Compound & Case & Functional & Remark & Estimated outward kinetic energy of the ejected SiBr after a recoil of 19.95 eV [eV] & Estimated outward kinetic energy of the ejected SiBr after a recoil of 22.26 eV [eV] \\
\hline
clean Si(100)-p(2×2) buckled-dimer surface after addition of 1.7 HBr per nm² & recoil ejection of SiBr from the surface, entire SiBr fragment knocked perpendicularly away from the surface, initially held by 3 Si–Si bonds with its Si atom 2.08 Å lower than the highest atom, lateral cell area 1.18 nm², 0 K & r2SCAN molecular dynamics & not checked against measurements & 9.43 & 12.46 \\